HISS run on a Si dangling bond (backed by three O) with added NH2 near the interface of SiO2 on Si(110), 4.3 Å into the amorphous SiO2 from interface 2 (remark: one site in one model; the site was built around H, so may be tight; a lower structure may be missing; not checked against measurements) finished: energy of the passivation reaction with N2 and H2 molecules as atom reservoirs, Fermi level at the mid-gap of Si, exothermic < 0 = -3.35 eV, reaction energy for passivation by NH3 with release of 1/2 H2 (EF at Si mid-gap, negative = exothermic) = -2.13 eV